When LaBe2H7 (space group Cm) is calculated with PBEsol, the net magnetization is 0.00 μB per atom. When NaCoPO4 (sodium cobalt phosphate) (space group Aem2) is calculated with PBE, the net magnetization is 0.00 μB per atom. We ran r2SCAN on LiLa2TaO6 (space group C2/m) and found that its net magnetization is 0.00 μB per atom. When FeRu2Si2 (space group C2/m) is calculated with PBE, the net magnetization is 0.40 μB per atom. When NiRh (space group P4/mmm) is calculated with PBEsol, the net magnetization is 0.00 μB per atom. We ran r²SCAN+U on CuMn2F6 (space group C2) (remark: the magnetic order is undecided) and found that its net magnetization is 0.26 μB per atom. When SrCaPb (space group P-62m) is calculated with r2SCAN, the net magnetization is 0.00 μB per atom. We ran PBE on MnSeO4 (manganese selenate) (space group Cmcm) and found that its net magnetization is 0.00 μB per atom. When Rb3CuO2 (space group P4_2/mnm) is calculated with r²SCAN+rVV10, the net magnetization is 0.00 μB per atom. We ran r²SCAN+U+rVV10 on CaFe2Cl6 (space group C2/m) (remark: the magnetic order is undecided) and found that its net magnetization is 0.00 μB per atom. We ran r2SCAN on FeNi4Al3 (space group Im-3m) and found that its net magnetization is 0.00 μB per atom. We ran r²SCAN+U on KCoVO4·H2O (space group Pmn21) and found that its net magnetization is 0.00 μB per atom.